[r2SCAN+U] tetragonal FeLiSi2O6 (P43): largest atomic moment = 3.82 μB, magnetisation = 0.00 T, lead of parallel spins over the best other order = -5 meV per magnetic atom
[DFT-r2SCAN] rhombohedral Fe3Mn2Si (R-3m): largest atomic moment = 3.78 μB, magnetisation = 0.00 T, size of the spin polarisation at Fermi level = 0.00 %, lead of parallel spins over the best other order = -51 meV per magnetic atom
[DFT-r2SCAN] Ti7C3 (R-3m): largest atomic moment = 0.89 μB, magnetisation = 0.00 T, size of the spin polarisation at Fermi level = 0.00 %, lead of parallel spins over the best other order = -26 meV per magnetic atom
[r2SCAN+rVV10] monoclinic Y6CN2 (C2/m): largest atomic moment = 0.13 μB, magnetisation = 0.00 T, size of the spin polarisation at Fermi level = 0.00 %
[DFT-r2SCAN] orthorhombic SnTi5N2 (Cmmm): largest atomic moment = 0.47 μB, magnetisation = 0.00 T, size of the spin polarisation at Fermi level = 0.00 %, lead of parallel spins over the best other order = -28.3 meV per magnetic atom
[DFT-r2SCAN] tetragonal Ti3MnN4 (I4/mmm): largest atomic moment = 3.43 μB, magnetisation = 0.00 T, size of the spin polarisation at Fermi level = 0.00 %, lead of parallel spins over the best other order = -25 meV per magnetic atom
[r2SCAN+U] orthorhombic CuBa2O3 (Immm): largest atomic moment = 0.50 μB, magnetisation = 0.00 T
[DFT-r2SCAN] monoclinic Al5Ni3Ta3Hf (Cm) (remark: the magnetic order is undecided): largest atomic moment = 0.39 μB, magnetisation = 0.14 T, size of the spin polarisation at Fermi level = 30 %, lead of parallel spins over the best other order = 3 meV per magnetic atom